Simulation summary

## Pt2Pd3Zn2 [C2/m, #12]
GGA-PBEsol results
density of states within about 0.2 eV of the Fermi level: 0.638 states/eV per atom
shear modulus (Hill average): 55.42 GPa
Young's modulus (Hill average): 152.3 GPa
Poisson's ratio (Hill average): 0.374
longitudinal speed of sound in a polycrystal: 4.446 km/s
transverse speed of sound in a polycrystal: 1.993 km/s

## CaPd3Si2 [Imm2], Ta substituting for Ca (site 2 of 2), 1 in 6
GGA-PBEsol results
lattice constant a: 7.163 Å
lattice constant b: 9.639 Å
lattice constant c: 5.604 Å
mean distance from the doped site to its 20 nearest neighbours: 3.274 Å
change in volume per atom: -2.013 %

## Mg4Zn2CoNiF16 [P-1, #2]
TPSS results
remark: doubtful: it includes the strain energy of another functional's geometry
formation energy: -2.8 eV/atom

## Pb3CdSn2S6 [P-1, #2], neutral missing sulfur atom (V_S) (next to 4 Pb and 2 Sn), 36-site supercell, all Δμ = 0 relative to the elemental phases
r²SCAN results
remark: doubtful: it includes the strain energy of another functional's geometry
formation energy: 2.0 eV

## Rb2Li2PbO4(010) [C2/m, #12], 6.9 Å thick layer
HISS results
ionization energy: 5.3 eV

## BaCo2Ge2 [I4/mmm, #139]
DFT-LDA results
calculated band gap: 0.0 eV

## Pd15AuIn4 [P4/mmm, #123], neutral gold-on-palladium antisite (Au_Pd) (site 1 of 6), 40-site supercell, all Δμ = 0 relative to the elemental phases
GGA-PBEsol results
remark: doubtful
formation energy: -0.1 eV

## Sc3Ru2Ni [P4/mmm]
WC results
remark: doubtful: it includes the strain energy of another functional's geometry
formation energy: -0.6 eV/atom

## Sc5CuS8 [F-43m, #216], neutral missing scandium atom (V_Sc) (6-fold site), 28-site supercell, all Δμ = 0 relative to the elemental phases
r²SCAN results
formation energy: 8.5 eV

## Rb2K2CdBi2 [R-3m, #166], cadmium-site mercury (Hg_Cd), substituted fraction x = 1/4
r²SCAN results
lattice constant a: 6.295 Å
lattice constant c: 30.15 Å
mean distance from the doped site to its 2 nearest neighbours: 2.764 Å
change in volume per atom: -0.234 %

## YHf4Co5 [P4/mmm, #123]
MACE-MPA-0 (machine-learned potential) results
shear modulus (Hill average): 50.82 GPa
Young's modulus (Hill average): 134.2 GPa
elastic constant C11: 207.2 GPa
elastic constant C12: 91.85 GPa
elastic constant C13: 79.38 GPa
elastic constant C33: 203.8 GPa

## La2Ag3GaAl4 [P-4m2, #115], gallium-site germanium (Ge_Ga), substituted fraction x = 1/4
HSE results
substitution energy: 0.0 eV

## AgCuHgSiSe4 [I-4, #82], mercury-site zinc (Zn_Hg), substituted fraction x = 1/4
HSE results
calculated widest gap near the Fermi level: 1.048 eV
calculated gap between filled and empty levels: 1.048 eV

## Cs2RbFeF6 [Fm-3m, #225], iron-site manganese (Mn_Fe), substituted fraction x = 1/4
GGA-PBEsol results
substitution energy: -0.9 eV

## rhombohedral perovskite LaAlO3, aluminum-site silver (Ag_Al), substituted fraction x = 1/8
GGA-PBEsol results
substitution energy: 9.8 eV

## LaScPd10Ge4 [C2/m, #12]
optB88-vdW results
remark: doubtful: it includes the strain energy of another functional's geometry
energy of mixing from ScPd5Ge2 and LaPd5Ge2 in the Immm structure: 4.714 meV/atom